When the Pt-Ni-Al compound PtNi3Al4 (space group Cmmm, no. 65) is calculated with PBEsol, the density of states within about 0.2 eV of the Fermi level is 0.372 states/eV per atom.
When tantalum niobium carbide (TaNbC2) (space group P4/mmm, no. 123) is calculated with LDA, the density of states within about 0.2 eV of the Fermi level is 0.338 states/eV per atom and the mean Fermi velocity is 8.612 10⁵ m/s.
When the (100) surface of Pd2GeSi (space group Pmn21) (3.5 Å film) is calculated with PBE, the density of states within about 0.2 eV of the Fermi level is 0.405 states/eV per atom.
We ran PBE on a (001)-oriented surface of Au-Zr compound AuZr2 (space group I4/mmm, no. 139) (5.7 Å film) and found that its density of states within about 0.2 eV of the Fermi level is 1.683 states/eV per atom.
We ran PBE on the Au-Bi compound Au3Bi (space group Pmmn, no. 59) and found that its density of states within about 0.2 eV of the Fermi level is 0.441 states/eV per atom.
We ran rev-vdW-DF2 on a sheet of PbSnGeTe4 (space group R3m) (2 layers) and found that its density of states within about 0.2 eV of the Fermi level is 0.584 states/eV per atom.
When the (11-20) surface of hcp Ru (space group P63/mmc) (9.5 Å film) is calculated with LDA, the density of states within about 0.2 eV of the Fermi level is 1.431 states/eV per atom.
When a (100)-oriented surface of Ni-Cu compound NiCu5 (space group C2/m, no. 12) (6.1 Å film) is calculated with r²SCAN, the density of states within about 0.2 eV of the Fermi level is 0.427 states/eV per atom.
We ran WC on a (001) thin film of Ti-Au compound TiAu2 (about 13 Å thick) and found that its density of states within about 0.2 eV of the Fermi level is 1.053 states/eV per atom and its largest spin moment on one atom is 0.286 μB.
When a (11-20)-oriented surface of titanium chromium antimonide (TiCrSb2) (space group P-3m1, no. 164) (4.0 Å film) is calculated with PBE, the density of states within about 0.2 eV of the Fermi level is 1.101 states/eV per atom, the spin polarisation near the Fermi level is 43.54 % and the largest spin moment on one atom is 3.492 μB.
We ran PBEsol on a (010)-oriented surface of hafnium zirconium nitride (HfZr2N3) (space group Immm, no. 71) (9.1 Å film) and found that its density of states within about 0.2 eV of the Fermi level is 0.412 states/eV per atom.
We ran LDA on the (010) surface of TiTaSi4 (space group P21/m) (3.6 Å film) and found that its density of states within about 0.2 eV of the Fermi level is 0.594 states/eV per atom.